Simulation summary

HSE06-D3(BJ)//r2SCAN+rVV10 with a ωB97M-V cluster correction gives the reaction Si-H* + SiH4 → Si-SiH3* + H2 (ligand exchange on a hydrogen-ended surface) on H-saturated Si(100)-2×1 (two H per dimer, one on each Si) (slab area 1.18 nm² per cell) (remark: not checked against measurements) an activation barrier (from the adsorbed state) of 2.85 eV, a transition-state energy (relative to the separated reactants) of 2.58 eV, a reverse barrier (from the adsorbed products) of 2.73 eV and an overall barrier (largest rise from any state to a later one, desorption included) of 2.85 eV.
r2SCAN+rVV10 predicts that the reaction O-SiH2(NHtBu)* + H2O + H2O → O-SiH2(OH)* + tBuNH2 + H2O (co-reactant's ligand exchange; following O-H* + SiH2(NHtBu)2 → O-SiH2(NHtBu)* + tBuNH2; the grafted Si is bonded to one O of the surface) on α-cristobalite SiO2(101) surface with a single-silanol density of 4.9 nm⁻² (periodic surface cell, 1.63 nm²) (remark: this method missed its lab check on barriers; a higher saddle may lie on the way; a lower path may exist) has an activation barrier (from the adsorbed state) of 0.83 eV, a transition-state energy (relative to the separated reactants) of -0.43 eV, a reverse barrier (from the adsorbed products) of 0.94 eV and an overall barrier (largest rise from any state to a later one, desorption included) of 1.24 eV.
ωB97M-V//r2SCAN+rVV10 gives the reaction SiH3* → SiH* + H2(g) (elimination from an adsorbed fragment; the group's H leaves with one of its own H atoms) at the two atoms of one dimer (Ge-SiH3 and Ge-H) on otherwise H-covered Si(001) with a (2×1) reconstruction (periodic surface cell, 2.36 nm²) (remark: not checked against measurements) an activation barrier of 2.28 eV.